Compound & Method & Dopant chemical potential relative to saturation [eV] \\
\hline
GaAs containing 10^17 Zn atoms/cm³, grown at 550 °C and anion richness 0.3 (0 = anion-poor, 1 = anion-rich) & HSE (33% exact exchange) defect and phase energies with PBEsol corrections in mass action & -0.707 \\
GaAs with 20% GaP, doped with 10^19.7 cm⁻³ Zn, grown at 1000 °C with anion share 0.4 & VASP (PBEsol with hybrid band edges) & -0.161 \\
550 °C-annealed InP with an AlP content of 15% and magnesium doping of 10^18.3 cm⁻³ (growth conditions: 720 °C, anion share 0.75, 10^−1 bar hydrogen) & HSE (33% exact exchange) defect and phase energies in mass action & 0.108 \\
ZnTe, doped with 10^18.25 cm⁻³ P, grown at 550 °C with anion share 0.6 & HSE (33% exact exchange) defect and phase energies in mass action & 0.165 \\